Computed values

* silica (SiO2) (Pna2_1, no. 33), -1.5% (001) biaxial strain: SCAN calculated energy band gap 6.22 eV [measured: unstrained SiO2 (phase not stated): band gap = 9.0 eV (300 K)]
* PdCu7In4 (P-3m1), -1% uniaxial strain along [11-20]: DFT (PBEsol) mean ε_trans 0.500 %
* FeCoPt (P3m1, no. 156): MACE-MPA-0 (machine-learned potential) E_form -0.01 eV/atom
* Cs2HgS2 (Pbam, no. 55), -2.4% (010) biaxial strain: DFT (PBEsol) a-axis lattice constant 7.728 Å, unit-cell edge length b 10.35 Å, cell parameter along the c axis 4.415 Å, mass density 4.990 g/cm^3, average nearest-neighbour interatomic distance 2.785 Å, shortest bond length from Cs to its first coordination sphere 3.503 Å
* InGaP2 (Cm, no. 8), at p = 1 GPa: PBE+D3 atomic volume 23.1 A^3/atom
* PbHgTe2 (R3m, no. 160), +2.4% (0001) biaxial strain: r²SCAN+D3(BJ) atomic volume 39.2 A^3/atom
* Cd4HgS5 (R3m, no. 160): PET-OMat-S (machine-learned potential) bulk elastic modulus 53 GPa
* alpha′-FeCo: DFT-LDA N(E) within ~0.2 eV of EF 0.835 states/eV per atom, degree of spin polarisation around EF -68.46 %, maximum local spin moment 2.565 Bohr magnetons [measured: ordered moment = 2.9 μB (for Fe)]
* Hf3ZrN2 (Amm2, no. 38), +0.75% (100) biaxial strain: DFT (PBE) a-axis lattice constant 3.254 Å, unit-cell edge length b 7.609 Å, cell parameter along the c axis 7.678 Å, mass density 11.44 g/cm^3, average nearest-neighbour interatomic distance 2.249 Å, shortest bond length from N to its first coordination sphere 2.233 Å
* HgZnSTe (R3m, no. 160): PET-OMat-S (machine-learned potential) atomic volume 28.0 A^3/atom
* Ge2Si9C (P3m1, no. 156): PET-MAD-S 1.6 (machine-learned potential) (remark: without LO-TO splitting) highest phonon wavenumber at q = 0 (without LO–TO splitting) 730 cm-1
* GaAl2As3 (Imm2, no. 44), uniaxial [100] strain of -1.2%: DFT (PBEsol) reciprocal of the direction-averaged inverse hole effective mass 0.183 mₑ, strain energy per atom 1.135 meV/atom, tension-positive uniaxial stress -1.316 GPa
* Y2C2IBr, sheet, +2% uniaxial strain along a shortest lattice vector, other dimensions held: DFT (PBE) average nearest-neighbour interatomic distance 2.222 Å, z_max − z_min of the atomic positions 6.756 Å, shortest bond length from Br to its first coordination sphere 2.911 Å, distance from Br to its farthest first-shell neighbor 3.091 Å
* Au3Cu (Pm-3m): DFT (PBE) (remark: without LO-TO splitting) highest phonon wavenumber at q = 0 (without LO–TO splitting) 151 cm-1
* ice VIII (water), -1% (001) biaxial strain: PBE+D3(BJ) a-axis lattice constant 4.653 Å, cell parameter along the c axis 6.798 Å, mass density 1.626 g/cm^3, average nearest-neighbour interatomic distance 0.991 Å, out-of-plane strain normal to (001) 0.448 % [measured: H2O (ice VIII, I41/amd): a = 4.8, c = 6.99 Å (110 K, metastable at atmospheric pressure); unstrained H2O (ice VIII, I41/amd): density = 1.49 g/cm³ (110 K, data reduced to 1 atm)]
* AsNbSe4, 2D slab: DFT (PBEsol) (remark: doubtful) vacuum work function 5.28 eV
* HfZr2TiO8 (P-42m, no. 111), uniaxial [001] strain of +0.75%: SevenNet-l3i5 (machine-learned potential) strain energy per atom 0.539 meV/atom, tension-positive uniaxial stress 2.040 GPa
* CoPt4Ni3Si8 (Pm, no. 6): WC (remark: doubtful: it includes the strain energy of another functional's geometry) E_form -0.63 eV/atom
* SrPbTi2O6 (P4/mmm, no. 123), -1.2% (001) biaxial strain: DFT (PBE) calculated energy band gap 1.90 eV [measured: Pb0.5Sr0.5TiO3 (alloy): optical gap = 3.55 eV (film)]
* mercurous bromide (HgBr) (I4/mmm, no. 139), +1.6% [100] uniaxial strain, lateral dimensions fixed: r²SCAN+D3(BJ) average nearest-neighbour interatomic distance 2.584 Å, shortest bond length from Hg to its first coordination sphere 2.584 Å, distance from Hg to its farthest first-shell neighbor 2.593 Å
* CrMoN2 (P-3m1, no. 164), -2% (10-10) biaxial strain: DFT (PBE) (remark: doubtful) cell parameter along the c axis 5.291 Å, mass density 8.202 g/cm^3, average nearest-neighbour interatomic distance 2.050 Å, shortest bond length from N to its first coordination sphere 2.017 Å, distance from N to its farthest first-shell neighbor 2.152 Å, out-of-plane strain normal to (10-10) 1.437 %
* ScInN2 (P4/mmm, no. 123), uniaxial [110] strain of +3.6%: r2SCAN meta-GGA strain energy per atom 11.25 meV/atom, tension-positive uniaxial stress 7.873 GPa
* HfZrNb2O8 (Cm, no. 8): MACE-MPA-0 (machine-learned potential) bulk elastic modulus 139 GPa
* MgMnTe2 (Cm, no. 8), uniaxial [001] strain of +0.75%: DFT (PBEsol) distance from Te to its farthest first-shell neighbor 2.808 Å, mean ε_trans -0.255 %